First-principles data

Interstitial H in K3TaO4 [Pnma] was studied in derived from HSE06, and from the study of a defect (r²SCAN, against HSE06's band edges), where its defect formation energy of hydrogen in the +1 charge state at the hydrogen donor transition level equals 1.90 eV.
Within derived from HSE06, and from the study of a defect (r²SCAN, against HSE06's band edges, with one trapped carrier's self-interaction removed), and from the study of a defect (r²SCAN, against HSE06's band edges), a H interstitial defect in WSc₂O₆ [P321] is found to have a defect formation energy of hydrogen in the +1 charge state at the hydrogen donor transition level of 1.08 eV.
A H interstitial defect in Ti₃BaO₇ [C2/c] was studied in derived from HSE06, and from the study of a defect (r²SCAN, against HSE06's band edges, with one trapped carrier's self-interaction removed), and from the study of a defect (r²SCAN, against HSE06's band edges), where its defect formation energy of hydrogen in the +1 charge state at the hydrogen donor transition level equals 1.26 eV.
Within derived from HSE06, and from the study of a defect (r²SCAN, against HSE06's band edges), a H interstitial defect in Sc₂Ca₂O₅ [Pbam] is found to have a defect formation energy of hydrogen in the +1 charge state at the hydrogen donor transition level of 1.83 eV.
A H interstitial defect in phenacite-type MoLi₂O₄ was studied in derived from HSE06, and from the study of a defect (r²SCAN, against HSE06's band edges), where its defect formation energy of hydrogen in the +1 charge state at the hydrogen donor transition level equals 2.09 eV.
Within derived from HSE06, and from the study of a defect (r²SCAN, against HSE06's band edges, with one trapped carrier's self-interaction removed), and from the study of a defect (r²SCAN, against HSE06's band edges), a H interstitial defect in MoLa₆O₁₂ [R3̄] is found to have a defect formation energy of hydrogen in the +1 charge state at the hydrogen donor transition level of 0.58 eV.
Within derived from HSE06, and from the study of a defect (r²SCAN, against HSE06's band edges), interstitial H in Zn4Ta2O9 [P-3c1] is found to have a defect formation energy of hydrogen in the +1 charge state at the hydrogen donor transition level of 1.64 eV.
Interstitial H in BaSi3O7 [P21/c] was studied in derived from HSE06, and from the study of a defect (r²SCAN, against HSE06's band edges), where its defect formation energy of hydrogen in the +1 charge state at the hydrogen donor transition level equals 1.94 eV.
Interstitial H in MgZnO2 [Pna21] was studied in derived from HSE06, and from the study of a defect (r²SCAN, against HSE06's band edges), where its defect formation energy of hydrogen in the +1 charge state at the hydrogen donor transition level equals 2.50 eV.
Within derived from HSE06, and from the study of a defect (r²SCAN, against HSE06's band edges), a H interstitial defect in YB₃O₆ [Ibam] is found to have a defect formation energy of hydrogen in the +1 charge state at the hydrogen donor transition level of 2.00 eV.
Within derived from HSE06, and from the study of a defect (r²SCAN, against HSE06's band edges), a H interstitial defect in Nb₂BaO₆ [Pbam] is found to have a defect formation energy of hydrogen in the +1 charge state at the hydrogen donor transition level of 1.64 eV.
Interstitial H in KVO3 [Pbcm] was studied in derived from HSE06, and from the study of a defect (r²SCAN, against HSE06's band edges), where its defect formation energy of hydrogen in the +1 charge state at the hydrogen donor transition level equals 0.88 eV.
Within derived from HSE06, and from the study of a defect (r²SCAN, against HSE06's band edges), a H interstitial defect in zircon-type HfSiO₄ is found to have a defect formation energy of hydrogen in the +1 charge state at the hydrogen donor transition level of 2.78 eV.
Interstitial H in HfTiO4 [P-1] was studied in derived from HSE06, and from the study of a defect (r²SCAN, against HSE06's band edges), where its defect formation energy of hydrogen in the +1 charge state at the hydrogen donor transition level equals 1.80 eV.
A H interstitial defect in Zn₃Mg₄O₇ [P6₃] was studied in derived from HSE06, and from the study of a defect (r²SCAN, against HSE06's band edges), where its defect formation energy of hydrogen in the +1 charge state at the hydrogen donor transition level equals 2.46 eV.
A H interstitial defect in GaNaGeO₄ [I4̄] was studied in derived from HSE06, and from the study of a defect (r²SCAN, against HSE06's band edges, with one trapped carrier's self-interaction removed), and from the study of a defect (r²SCAN, against HSE06's band edges), where its defect formation energy of hydrogen in the +1 charge state at the hydrogen donor transition level equals 1.68 eV.